Simulation summary

According to LDA, a sheet of InI (space group No. 63) (3 layers) has an electron affinity of 3.46 eV. According to PBEsol+D3(BJ)+SOC, a sheet of Ga₂TeSe (space group No. 160) (2 layers) (remark: doubtful) has an electron affinity of 4.56 eV. At the r2SCAN level, the ZrTiO₄ (1 0 0) surface (space group No. 51) (5.8 Å film) shows an electron affinity of 4.07 eV. According to PBE, a sheet of MgTiO3 has an electron affinity of 1.60 eV. According to HSE06@PBE, the (110) surface of CsTlClI (space group P4mm) (10.5 Å film) has an electron affinity of 1.93 eV. According to PBE, the GeSi₃C₄ (0 1 0) surface (space group No. 8) (7.1 Å film) has an electron affinity of 4.63 eV. According to r²SCAN+rVV10, the HgP₄ (0 1 0) surface (space group No. 14) (15.6 Å film) has an electron affinity of 4.43 eV. According to revPBE, the Cd₃SSe₂ (1 0 0) surface (space group No. 119) (6.5 Å film) has an electron affinity of 3.93 eV.